First-principles data

| crystal | system | functional | remark | result |
|---|---|---|---|---|
| InAs (110) surface, otherwise clean | reaction Cl* + H* → HCl(g) (recombinative desorption) at two top atoms that face each other across a trough (In-Cl and As-H), cell cross-section 1.57 nm² parallel to the surface | RPBE//r2SCAN+rVV10 | r2SCAN+rVV10 missed its lab check on barriers | activation energy barrier (E_a) 0.43 eV; reverse activation barrier measured from the adsorbed final state 0.02 eV; overall energy barrier including desorption (largest rise from any state to a later one) 0.51 eV |
| Cu(111) surface, no adsorbates or surface termination groups | reaction ZnEt* → Zn* + Et* (further dissociation; following ZnEt2 → ZnEt* + Et*; the grafted Zn is bonded to three Cu of the surface), cell cross-section 0.88 nm² parallel to the surface | r2SCAN+rVV10 | not checked against measurements; other bonds change too | activation energy barrier (E_a) 0.97 eV; reverse activation energy 0.28 eV |
| clean GaP(110) | reaction Sb(CH3)3(g) → Sb(CH3)2* + CH3* (dissociative adsorption; Sb(CH3)2 goes to the P atom and CH3 to the Ga atom) at two bonded surface atoms (bare Ga and bare P), 1.25 nm² cell | HSE06-D3(BJ)//r2SCAN+rVV10 | r2SCAN+rVV10 missed its lab check on barriers; a higher saddle may lie on the way | energy barrier relative to the adsorbed reactants 1.87 eV; energy of the transition state with respect to the infinitely separated reactants 0.39 eV; reverse activation energy 2.21 eV |
| (2×1) Si0.5Ge0.5(100) with one hydrogen atom chemisorbed on each atom of the surface dimers | etch step (*Ge)(*Si)(*SiH)GeF + HF(g) + H2O(g) → (*Ge)(*Si)GeF2 + *SiH2 + H2O(g) (HF breaking the Ge-Si dimer bond, with H2O as the proton's relay), Ge site, starting neighbours F 1.77 Å, Si 2.40 Å, Si 2.46 Å, Ge 2.44 Å, the 2.46 Å bond breaks, 1.22 nm² surface cell | HSE06-D3(BJ)//r2SCAN+rVV10 with a ωB97M-V cluster correction | r2SCAN+rVV10 missed its lab check on barriers; one random arrangement of the alloy | activation barrier relative to the adsorbed reactants 1.64 eV; E_TS (relative to separated reactants) 0.75 eV; E(TS) − E(adsorbed products) 1.80 eV |
| hydroxylated rutile SnO2 (110) surface with terminal and bridging OH densities of 4.7 and 4.7 nm⁻² respectively | reaction O-H* + SnMe4 → O-SnMe3* + CH4 (first ligand exchange), cell cross-section 1.29 nm² parallel to the surface | rev-vdW-DF2//r2SCAN+rVV10 | r2SCAN+rVV10 missed its lab check on barriers; sensitive to the slab's thickness | activation barrier relative to the adsorbed state 1.19 eV; TS energy vs. separated reactants 0.82 eV; reverse activation barrier measured from the adsorbed final state 1.90 eV; overall energy barrier including desorption (largest rise from any state to a later one) 1.19 eV |
| OH-terminated α-cristobalite SiO2(101) with 4.9 OH nm⁻² as single silanols | reaction O-H* + Ta(NtBu)(NEtMe)3 → O-Ta(NtBu)(NEtMe)2* + HNEtMe (first ligand exchange), calculated in a cell of 1.63 square nanometers | r2SCAN+rVV10 | this method missed its lab check on barriers; no saddle was found; the barrier from the intact adsorbed state is unknown | forward activation energy E_a (from the initial state) 0.00 eV; overall energy barrier including desorption (largest rise from any state to a subsequent one) 0.49 eV |
| Br-terminated Si(100)-(2×1), one Br per dimer atom | etch step (*Si)2SiBr2 + HBr(g) → (*Si)SiBr3 + *SiH (HBr breaking the Si-Si back bond; once the site has reacted with 1 Br2), simulation cell with a 1.18 nm² cross-section parallel to the surface | HSE06-D3(BJ)//r2SCAN+rVV10 | r2SCAN+rVV10 missed its lab check on barriers; a higher saddle may lie on the way; a lower path may exist; includes the strain of a crowded layer; one ligand starts as a bridge to another atom; other bonds change too; the saddle covers only a later part of the step | activation barrier relative to the adsorbed state 2.38 eV; E_TS relative to the separated reactants 2.14 eV; overall energy barrier (largest energy rise from any state to any later state) 2.38 eV |
| LaCl3(10-10) facet | ligand transfer Cl* + HCOOH → HCOO* + HCl, which hands HCOO to a top La atom (originally bonded to 8 Cl), simulation cell with a 1.96 nm² cross-section parallel to the surface | rev-vdW-DF2//r2SCAN+rVV10 | r2SCAN+rVV10 missed its lab check on barriers | activation barrier relative to the adsorbed state 1.26 eV; E_TS relative to the separated reactants 0.26 eV; reverse barrier (from the adsorbed state) 0.79 eV |